| crystal | case | functional | remark | peak cross-section of the O K-edge absorption (1st of 2 peaks) [Mb] | peak cross-section of the O K-edge absorption (2nd of 2 peaks) [Mb] |
|---|---|---|---|---|---|
| amorphous InGaZnO4 of low density (4.75 g/cm³) | O atom (neighbours Ga at 1.86 Å (which has 4 O), Ga at 1.88 Å (4 O), In at 2.16 Å (5 O)), defect-free, quenched sample 2, 1 eV broadening, energy scale calibrated to ZnO's measured peak | r2SCAN with half a core hole | not checked against measurements; a learned potential made the glass | 1.36 | 1.15 |